DFT results

1. Bi3S4 (C2/m): r²SCAN+rVV10 interband imaginary permittivity ε″ at 3 eV 17, interband imaginary permittivity ε″ at 5 eV 9.3
2. V2Pd9Te (P4/mmm): r²SCAN electron occupation of the 5p subshell per tellurium atom 4.0, occupied Te 5p band centre relative to EF -4.89 eV
3. PdAgO2 (Pmna): r²SCAN average Bader charge of Ag 0.91 e, average Bader charge of Pd 0.91 e, average Bader charge of O -0.91 e
4. CN3SO2F3 (P21/c): r²SCAN+rVV10 E_form -0.8 eV atom⁻¹
5. Ga2Ag2Sr (I4/mmm): r²SCAN E_form -0.3 eV atom⁻¹
6. ScCuBaS3 (Cmcm): r²SCAN shifted to the HSE06 gap n∞ 2.54, high-frequency relative permittivity 6.47, index of refraction at 589 nm 2.77, long-wavelength birefringence 0.141, birefringence at a wavelength of 589 nm 0.192, photon energy hν at the 1 per micron onset of direct absorption 2.46 eV
7. In2RuMgBa (P4/mmm): r²SCAN principal EFG component Vzz at the Ba site 1.26 ×10²¹ V/m², asymmetry parameter η of the Ba EFG tensor 0.00, Ba quadrupolar coupling magnitude 7.21 MHz, position of the highest-frequency peak in the barium NQR spectrum 3.61 MHz, principal EFG component Vzz at the Mg site -3.78 ×10²¹ V/m², asymmetry parameter η of the Mg EFG tensor 0.00
8. Mg6Pt2Ga (Immm): r²SCAN computed SOC-corrected band gap 0.00 eV
9. Zn5Rh2Sr (Immm): r²SCAN (ρλ)_max (worst transport axis) 18.7 ×10⁻¹⁶ Ω m²
10. Ga12PdY3 (P4/mmm): r²SCAN N(EF) 0.35 per eV per atom
11. Ca2AgAu2 (P4/mbm): r²SCAN interband imaginary permittivity ε″ at 3 eV 4.7, interband imaginary permittivity ε″ at 5 eV 4.6
12. La3VO8H3 (P21/m): HSE06 computed band-gap energy 3.5 eV